ludlockite PbFe$_4$As$_{10}$O$_{22}$ by r2SCAN+U+rVV10 → largest spin moment within a sphere 4.02 μB
Rb$_2$S$_2$ [P$\bar{6}$2m, hexagonal] by r2SCAN+rVV10 → formation energy -1.10 eV per atom
C11H16BrN [P21] by r2SCAN+rVV10 shifted to the HSE06 gap → refractive index at 589 nm (at 21° from c) 1.67, refractive index at 589 nm (along b) 1.72, refractive index at 589 nm (at 32° from a) 1.77
SnV3O8 [Cm] by r2SCAN+U → field gradient Vzz (Sn) 9.08 ×10²¹ V/m², field gradient's asymmetry (Sn) 0.25
SrPtAs [P$\bar{6}$m2, hexagonal] by r2SCAN meta-GGA → mean Bader basin volume (Sr) 18.6 Å³, mean Bader basin volume (Pt) 27.8 Å³, mean Bader basin volume (As) 24.5 Å³
YFe$_4$Si [Cmmm, orthorhombic] by r2SCAN meta-GGA → volume 14.6 Å³ per atom
CaScZrIr$_2$ [I$\bar{4}$m2, tetragonal] by r2SCAN meta-GGA → states at the Fermi level 0.49 per eV per atom
SrPdPtP [Imm2, orthorhombic] by r2SCAN meta-GGA → mean Bader charge (Sr) 1.44 e, mean Bader charge (Pd) -0.39 e, mean Bader charge (Pt) -0.79 e, mean Bader charge (P) -0.26 e
Ag$_2$U$_3$S$_8$ [C2/m, monoclinic] by r2SCAN+rVV10 → hole mass (along b) 0.58 m_e, hole mass (at 2° from the normal to the ab plane) 14 m_e
AgHgPS3 [Cc] by r2SCAN shifted to the HSE06 gap → computed onset above band gap 0.42 eV, onset of direct absorption at 10 per μm 2.69 eV, direct absorption at 589 nm 0.00 per μm, efficiency of an ideal solar cell 0.5 μm thick by direct absorption 12.2 %
HfNbSe4 [P2/m] by r2SCAN+rVV10 → mean Bader basin volume (Hf) 12.9 Å³, mean Bader basin volume (Nb) 13.6 Å³, mean Bader basin volume (Se) 29.6 Å³
Zr2PTe [R3m] by r2SCAN meta-GGA → field gradient Vzz (P) 0.22 ×10²¹ V/m², field gradient's asymmetry (P) 0.00, field gradient Vzz (Te) 6.89 ×10²¹ V/m², field gradient's asymmetry (Te) 0.00
Rb$_2$FeTe$_2$ [Ibam, orthorhombic] by r2SCAN+rVV10 → electron mass (along c) 4.5 m_e
ZrSb [P2$_1$3, cubic] by r2SCAN meta-GGA → colour CIELAB (L*) 74, colour CIELAB (a*) -1, colour CIELAB (b*) 3, colour CIELAB (C*) 4
SrLaPt [P4/mmm] by r2SCAN meta-GGA → electrons per atom (filled shells, La 5d) 2.2, band centre from the Fermi level (filled shells, La 5d) -2.29 eV, electrons per atom (filled shells, La 4f) 0.2, band centre from the Fermi level (filled shells, La 4f) -2.55 eV, electrons per atom (filled shells, Pt 5d) 9.1, band centre from the Fermi level (filled shells, Pt 5d) -3.52 eV
Sc3Sn [Pm-3m] by r2SCAN meta-GGA → magnetisation 0.34 T, spin polarisation at Fermi level 55 %
YMg$_2$Pt$_2$ [Cmc2$_1$, orthorhombic] by r2SCAN meta-GGA → formation energy -0.91 eV per atom
Pd$_3$PtSe$_4$ [P4$_2$/m, tetragonal] by r2SCAN meta-GGA → interband ε2 (0.5 eV) 2.2, interband ε2 (0.75 eV) 7.2, interband ε2 (1 eV) 17, interband ε2 (1.25 eV) 23, interband ε2 (1.5 eV) 24, interband ε2 (2 eV) 17
Mg$_7$Ga [P$\bar{6}$m2, hexagonal] by r2SCAN meta-GGA → electrons per atom (filled shells, Ga 4s) 1.8, band centre from the Fermi level (filled shells, Ga 4s) -6.07 eV, electrons per atom (filled shells, Ga 4p) 3.5, band centre from the Fermi level (filled shells, Ga 4p) -2.65 eV
C$_2$H$_5$Cl [P2$_1$/c, monoclinic] by r2SCAN+rVV10 → bulk over shear modulus 1.94, longitudinal sound speed 3.37 km/s, transverse sound speed 1.87 km/s, mean sound speed 2.08 km/s, Debye temperature 287 K, minimum lattice thermal conductivity 0.85 W/(m K)
Ir(SH)Se [P3m1, trigonal] by HSE06 hybrid DFT → computed least direct gap 2.62 eV, computed band gap with spin-orbit coupling 2.15 eV, computed least direct gap with spin-orbit coupling 2.49 eV
C$_{16}$H$_{13}$ClINO [P$\bar{1}$, triclinic] by r2SCAN+rVV10 → mean Bader charge (C) 0.10 e, mean Bader charge (H) 0.07 e, mean Bader charge (O) -1.24 e, mean Bader charge (N) -1.29 e, mean Bader charge (I) 0.16 e, mean Bader charge (Cl) -0.23 e
Sr$_2$InSn$_6$ [Immm, orthorhombic] by r2SCAN meta-GGA → states at the Fermi level 0.38 per eV per atom
SrSc$_2$O$_4$ [Cmcm, orthorhombic] by r2SCAN meta-GGA → elastic constant (C44) 101 GPa, elastic constant (C55) 70.2 GPa, elastic constant (C66) 81.2 GPa